Simulation summary

| compound | symmetry | case | functional | remark | result |
|---|---|---|---|---|---|
| freestanding MoS2 monolayer with adsorbed HfCl4 | - | molecular adsorption, coverage 0.72 nm⁻² | ωB97M-V//r2SCAN+rVV10 | not checked against measurements | adsorption energy (negative if bound) -0.54 eV |
| bare (0001) face of ruthenium | - | reaction HfCp(NMe2)3 → Hf(C5H5)(NMe2)2* + NMe2* (HfCp(NMe2)3 = (cyclopentadienyl)tris(dimethylamido)hafnium) at a full inhibitor layer of CF3COOH (bound by CF3COOH → C2O2F3* + ½ H2; 6.3 per nm²), 10 Pa gas pressure, 1.57 nm² cell | transition-state theory on rev-vdW-DF2//r2SCAN+rVV10 | not checked against measurements; a surface atom is drawn up, over an unknown barrier; from a constrained structure, not a true saddle; its electronic state is in doubt; the adsorbed precursor is ionized, so this holds only at about one per cell; the final products' energy is unknown; the top may be a constrained point on the way into the layer; with estimated vibrations | log10 of the net rate per site in s⁻¹ at 150 °C, for this reaction in the absence of competing ones -76.8; log10 of the net rate per site in s⁻¹ at 250 °C, for this reaction in the absence of competing ones -63.4; log10 of the net rate per site in s⁻¹ at 350 °C, for this reaction in the absence of competing ones -54.3 |
| gaseous Ru(NH2)2 | - | name: diamidoruthenium | ωB97M-V//ωB97X-D3(BJ) | a ground state's spin is unsure | cation relaxation energy (E_relaxed − E_neutral geometry) -0.23 eV |
| gas-phase reaction SbH2Br → SbH2 + Br | - | - | PBE0-D3(BJ) | - | bond dissociation enthalpy at 298 K 266.9 kJ mol⁻¹; entropy of reaction at 298 K and 1 bar 119 J/(mol K) |
| one Ru atom on free-standing monolayer h-BN with a six-atom hole (one ring) whose 6 rim atoms each carry one H | - | at the transition state for passing through | r2SCAN+rVV10 | - | structural deformation energy of the sheet 4.54 eV |
| bare (110) face of tungsten | - | reaction Zr(NMe2)4 → C8H23N4Zr* + H* (by C-H scission; Zr(NMe2)4 = tetrakis(dimethylamido)zirconium), 1.13 nm² surface unit cell | r2SCAN+rVV10 | - | d_TS(C–H) of the bond cleaved in the reaction 1.48 Å; lower limit on the imaginary-mode wavenumber at the TS 1107 cm-1; ΔE_ZPE of the transition state with respect to the isolated reactants -0.10 eV |
| the gas-phase dissociative electron attachment e⁻ + PdH(acac) → PdH⁻ + acac | - | acac: acetylacetonato | PBE0-D3(BJ)//ωB97X-D3(BJ) | not checked against measurements | thermochemical onset at 0 K 1.34 eV |
| Si3N4 with an amorphous structure | - | one He atom, bottleneck of one cell, ring = 4 Si + 4 N, d(bottleneck center–nearest atom) = 1.85 Å in the unperturbed host, guest–host d_min = 2.02 Å for He···N | r2SCAN+rVV10 | a learned potential made the glass | length of the diffusive jump over the energy barrier 6.4 Å; max. net displacement of a matrix atom in the diffusion jump 0.1 Å; diffusion barrier of that individual hop from its less stable site, with coarser settings 1.21 eV; migration energy E_m for that individual jump from its deeper side, computed with coarser settings 2.25 eV |
| Cl on O's site in amorphous In-Ga-Zn oxide (In:Ga:Zn = 3:2:1) | - | at an O site originally bonded to Ga at 1.86 Å, Ga at 1.95 Å, In at 2.15 Å | HISS | a learned potential made the glass; not checked against measurements; one site in one model; includes a lasting rearrangement of the glass | (+/-) thermodynamic transition level below the conduction band edge -0.90 eV |
| monoclinic HfO2 | - | point defect Fe_Hf, μ_tot(q = +2) = 6 μB, μ_tot(q = +1) = 5 μB | DFT-r2SCAN | the same atoms are lower as another defect; the spin is unsure; one charge would lose its carrier to a band | ΔQ (+2/+1) 2.39 amu^½ Å; largest atomic displacement between the +2 and +1 charge states 0.14 Å |
| alpha-quartz SiO2 | P3221 | Sb on Si's site, net spin 1 μB at charge 0 and 0 μB at charge -1, in a metastable form at charge 0 | HISS + one-dimensional multiphonon theory with HSE06 coupling | such values missed their lab check badly, and real capture can be far faster | electron capture cross section by direct multiphonon emission at 300 K for the defect in charge state 0 2.3e-22 cm² |
| atomic P adlayer on Si-terminated hexagonal MoSi2(10-11) | - | 1.07 nm² surface supercell | optB88-vdW//rev-vdW-DF2 | not checked against measurements; the surface itself rearranges | average formation energy per adsorbate with respect to PH3 and H2 gases, 7.5 adsorbates/nm² -0.77 eV; average formation energy per adsorbate with respect to PH3 and H2 gases, 9.4 adsorbates/nm² -0.65 eV; average formation energy per adsorbate with respect to PH3 and H2 gases, 11.2 adsorbates/nm² -0.56 eV; average formation energy per adsorbate with respect to PH3 and H2 gases, 13.1 adsorbates/nm² -0.47 eV; average formation energy per adsorbate with respect to PH3 and H2 gases, 15.0 adsorbates/nm² -0.35 eV |
| La3Ni4Si4 | Immm | relaxed using the r2SCAN functional, a the shortest axis and c the longest | DFT-HSE06 | - | ballistic conductance per unit area across the (001) plane 0.297 ×10¹⁵ S/m²; ballistic conductance per unit area across the (100) plane 0.529 ×10¹⁵ S/m²; ballistic conductance per unit area across the (010) plane 0.479 ×10¹⁵ S/m²; ballistic conductance per unit area across the (110) plane 0.504 ×10¹⁵ S/m²; ballistic conductance per unit area across the (101) plane 0.525 ×10¹⁵ S/m²; ballistic conductance per unit area across the (011) plane 0.478 ×10¹⁵ S/m² |
| ScSi | Cmcm | point defect Sc_i | DFT-r2SCAN | another form has nearly the same energy | defect relaxation volume (192-site supercell) 21.1 Å^3; shortest defect–Sc distance 2.45 Å; Q_Bader(Sc), defect atom 0.77 e |
| gas-phase reaction CoCp(CO)2 + C6H5OH → Co(OC6H5)(CO)2 + CpH | - | second reactant: a molecular model of a phenolic hydroxyl; surface modeled: an oxidised carbon mask, or a resist | transition-state theory with Eckart tunneling on PBE0-D3(BJ)//ωB97X-D3(BJ) | not checked against measurements; needs a change of spin, so may be far slower | log10 k (k in cm³ molecule⁻¹ s⁻¹, 100 °C, triplet path, high-pressure limit) -26.6; log10 k (k in cm³ molecule⁻¹ s⁻¹, 200 °C, triplet path, high-pressure limit) -24.1; log10 k (k in cm³ molecule⁻¹ s⁻¹, 300 °C, triplet path, high-pressure limit) -22.4; log10 k (k in cm³ molecule⁻¹ s⁻¹, 400 °C, triplet path, high-pressure limit) -21.2 |
| Si_2O≡Si dangling bond near the Si(001)/HfSiO4 interface | - | 0.6 Å into the Si from interface 2, the lower (001) face of Si against HfSiO4, Fermi level at the VBM of Si, against H2 molecules | DFT-r2SCAN | one site in one model; a nearby site is lower; a lower state of another sort isn't counted; not checked against measurements | formation energy starting from the H-saturated site, charge state q = -1 2.06 eV |
| amorphous InGaZnO4 (cooled at 3 K/ps) | - | Ga atom (bonded to 4 O; 2.57 Å from the defect) at interstitial H (charge +1; as a hydroxyl; nearest metals Zn at 2.4 Å, Zn at 2.4 Å, In at 2.5 Å, Ga at 2.6 Å and Ga at 2.9 Å) | DFT-r2SCAN | not checked against measurements; a learned potential made the glass; includes a lasting rearrangement of the glass; without the cell's charged background, about 0.2 eV higher per unit of positive charge; with the core hole its sign may differ | Ga 1s binding energy shift in the initial-state approximation, relative to the Ga mean in the pristine film -0.26 eV; defect-induced initial-state shift in the Ga 1s binding energy of the same atom 0.11 eV |
| a-In–Ga–Zn–O with cation ratio In:Ga:Zn = 2:2:1 | - | In atom (neighbours O at 2.07, 2.08, 2.11, 2.22, 2.34 and 2.62 Å; nearest metal In at 3.24 Å), quenched, defect-free, sample ID 4 | HSE06 ΔSCF on r2SCAN geometries | not checked against measurements; a learned potential made the glass | In 3d XPS binding energy shift vs. the mean over In atoms in the defect-free film 0.15 eV |
| water attack facilitated by H2SO4(aq) on the SiN_x model cluster Si(OH)3-NHSiH3 with rupture of the Si–N bond | - | associative route in 1 M pre-associated etchant with 3 extra explicit solvent waters | PBE0-D3(BJ)/SMD//B3LYP-D4 | this method missed its lab check; ωB97M-V's Si-N barriers are far below those from measured etch rates | largest free energy barrier at 25 °C measured from the reactants or any preceding minimum 27.2 kJ mol⁻¹; log₁₀(k_TST/s⁻¹) per bond (25 °C, [preassociated etchant] = 1 M) 8.0 |
| a shorted capacitor of wurtzite AlN (0001) between Au(111) electrodes | - | 8 cation planes thick, fcc Au strained to fit the film, abrupt single-domain model | PBEsol in Quantum ESPRESSO on r2SCAN+rVV10 geometries | not checked against measurements; the electrode is strained by up to 6.6% | electric field in the film perpendicular to the interfaces (positive in the polarisation direction) -5.9 MV/cm |
| gaseous Ti(C5Me5)(OMe)2 | - | name: dimethoxo(pentamethylcyclopentadienyl)titanium | ωB97X-D3(BJ) | - | Hirshfeld charge on Ti 0.42 e; Hirshfeld charge on the pentamethylcyclopentadienyl ligand 0.03 e; Hirshfeld charge summed over the atoms of a single methoxo ligand -0.22 e; Hirshfeld spin population ρ_spin(Ti) 0.92; Hirshfeld spin population on the pentamethylcyclopentadienyl ligand 0.08; Hirshfeld spin on each OCH3 ligand 0 |
| YNiIn | P-62m | after r2SCAN structural relaxation | DFT-HSE06 | - | ρ₀λ product along a (constant mean free path approximation) 18.3 ×10⁻¹⁶ Ω m²; (ρ₀λ)_c, constant mean free path 9.30 ×10⁻¹⁶ Ω m²; ρ×λ figure of merit (constant mean free path, from the isotropic average of the conductivity tensor) 13.8 ×10⁻¹⁶ Ω m² |
| Mo(110) with adsorbed AlH2I | - | - | optB88-vdW//rev-vdW-DF2 | the same calculation in rev-vdW-DF2 missed its lab check; a bond is so stretched that an adsorbate may be little more than its pieces | adsorption energy E_ads (negative = bound) -3.62 eV; energy of formation from Al(s), HI(g) and H2(g) -3.87 eV |
| interface model of orthorhombic HfO2(100) on a-SiO2 | - | model's only Si atom bonded to five O in the amorphous SiO2 in a stack | PBEsol on HSE06 geometries | atoms' shifts narrowly missed their lab check; one small model of the interface; the frozen core made Si's shifts 12% too large in test molecules | initial-state Si 2p chemical shift referenced to the mean peak position inside the amorphous SiO2 layer -0.13 eV |
| gas-phase ligand-exchange reaction InCl3 + Al(CH3)3 → In(CH3)Cl2 + Al(CH3)2Cl | - | - | r2SCAN-D4//ωB97X-D3(BJ) | not checked against measurements | H(products) − H(reactants) at 298 K -73.5 kJ mol⁻¹ |
| CH3CHC* → CH2CHC* + H* step on the Al-terminated γ-TiAl(110) slab | - | - | harmonic transition-state theory on optB88-vdW//rev-vdW-DF2 | the same calculation in rev-vdW-DF2 missed its lab check on barriers | log10(k_f/s⁻¹) at 200 °C 2.1; log10(k_f/s⁻¹) at 300 °C 4.0; log10(k_f/s⁻¹) at 400 °C 5.3; log10 of the backward rate constant in site⁻¹ s⁻¹ at 300 °C and unit coverages 3.2 |
| gaseous AlMe2(NHtBu) | - | name: (tert-butylamido)dimethylaluminium | ωB97M-V//ωB97X-D3(BJ) | not checked against measurements | adiabatic ionization energy 7.94 eV |
| zinc-blende AlAs | F-43m | vacancy of As, charge -1, atom: Al with 3 As at 2.48 to 2.68 Å and 1 Al at 2.86 Å, 2.1 Å from the defect | r2SCAN ΔSCF | such values missed their lab check, which had only other elements | binding-energy shift of the Al 2p photoemission peak from its position in the defect-free material -0.53 eV; initial-state contribution to the Al 2p core-level shift relative to the perfect crystal -0.26 eV; screening contribution to the Al 2p binding-energy shift with respect to the pristine crystal -0.27 eV |
| tetragonal (P42/nmc) HfO2 with N on 3.12% of the anion sites and F on 3.12% of the anion sites | - | relaxed lattice, Hf32O60N2F2 simulation cell | r2SCAN+rVV10 | the tetragonal cell is distorted, and is tetragonal only on average | ρ 10.490 g/cm3; effective polar-mode frequency 257 cm-1 |
| gaseous TaCl4(dmp) | - | name: tetrachloro(3-dimethylaminopropyl)tantalum | ωB97M-V//ωB97X-D3(BJ) | - | Ta 5d component of the MO hosting the attached electron after geometry relaxation of the anion 73 %; Cl 3p component of the MO hosting the attached electron after geometry relaxation of the anion 20 %; excess-electron MO fraction outside the free atoms' occupied AO shells (optimized anion) 6 %; r.m.s. radius of the attached electron's orbital in the geometry-optimised anion 1.7 Å |
| (-111) surface of β-ZrF4 | - | reaction Zr* + 4 F* + 4 CH4(g) → Zr vacancy + Zr(CH3)4(g) + 4 HF(g) at a top Zr atom (originally bonded to 6 F), surface unit cell of 1.80 nm² | r2SCAN+rVV10 | this method missed its lab check on which materials etch | overall reaction energy, normalised to the number of atoms removed 12.75 eV |
| a-In–Ga–Zn–O with cation ratio In:Ga:Zn = 10:1:1 | - | O atom (bonded to 3 In; to 3 In and 1 Zn without the defect; 2.76 Å from the defect) at an O vacancy holding one H (charge +1; as H on metal; the missing O was bonded to 3 In; nearest metals In at 2.0 Å, In at 2.3 Å, In at 2.4 Å, In at 3.1 Å and In at 3.6 Å) | DFT-r2SCAN | not checked against measurements; a learned potential made the glass; without the cell's charged background, about 0.2 eV higher per unit of positive charge; with the core hole its sign may differ | O 1s binding energy shift in the initial-state approximation, relative to the O mean in the pristine film 0.04 eV; defect-induced initial-state shift in the O 1s binding energy of the same atom -0.22 eV |